Calculated properties

HISS gives an O vacancy near the interface of SiO$_2$ on Si$_{0.5}$Ge$_{0.5}$(001) strained to Si (5.7 Å into the amorphous SiO2 from interface 1, total charge 0, reaction: Si-Si + H2 → Si-H + H-Si) (remark: one path at one site in one model; not checked against measurements) a saddle-point energy relative to the neutral site and H$_2$ at infinite separation of 2.37 eV and a final-state energy relative to the isolated neutral site and gas-phase H$_2$ of -1.64 eV.